DFT results

When Co2Pt2PdNi (C2/m) (+0.5% biaxial strain in the (001) plane) is calculated with BLYP, the magnetic moment is 0.92 Bohr magnetons per atom. We ran GGA-PBE on FePtNi6 (Pmm2) ((001) biaxial strain, ε = -0.5%) and found that its magnetic moment is 0.88 Bohr magnetons per atom. When Mn3PtO (P-4m2) (uniaxial strain ε = +0.8% along [110]) is calculated with r2SCAN meta-GGA, the magnetic moment is 0.00 Bohr magnetons per atom. When HfVO4 (R-3m) is calculated with GGA-PBEsol, the magnetic moment is 0.17 Bohr magnetons per atom. We ran r2SCAN meta-GGA on La4CuVO8 (Cmmm) and found that its magnetic moment is 0.15 Bohr magnetons per atom. When TaWCo6 (P4/mmm) is calculated with GGA-PBEsol (remark: doubtful), the magnetic moment is 0.00 Bohr magnetons per atom. In experiments on Ni3Fe (Cu3Au type, Pm-3m), the saturation moment per atom is 1.2 μB (0 K, ordered state). We ran GGA-PBE on Ni3Fe (R-3m) and found that its magnetic moment is 1.08 Bohr magnetons per atom. We ran PBE+U on Mg2FeIrO6 (P2_1/c) and found that its magnetic moment is 0.30 Bohr magnetons per atom. When Na2InCrO4 (C2/m) ((001) biaxial strain, ε = +1.5%) is calculated with GGA-PBE, the magnetic moment is 0.38 Bohr magnetons per atom. We ran GGA-PBE on MgCr2O4 (Fd-3m) (at 5 GPa) and found that its magnetic moment is 0.86 Bohr magnetons per atom. We ran GGA-PBEsol on CsCl-type CoSi (Pm-3m) and found that its magnetic moment is 0.25 Bohr magnetons per atom. When MnMoN2 (P6_3/mmc) is calculated with GGA-PBEsol, the magnetic moment is 0.55 Bohr magnetons per atom. We ran DFT-LDA on Mn2ZrTiO6 (R3) ((0001) in-plane biaxial strain of +1.5%, no out-of-plane cell relaxation) and found that its magnetic moment is 0.00 Bohr magnetons per atom. We ran LDA+U on MnNi3F8 (P2/m) ((001) in-plane biaxial strain of -2.4%, no out-of-plane cell relaxation) and found that its magnetic moment is 0.25 Bohr magnetons per atom. When CrTaO4 (Cmmm) ((001) in-plane biaxial strain of -3%, no out-of-plane cell relaxation) is calculated with r2SCAN meta-GGA, the magnetic moment is 0.50 Bohr magnetons per atom. We ran PW91 on CoCuNi (P3m1) and found that its magnetic moment is 0.70 Bohr magnetons per atom.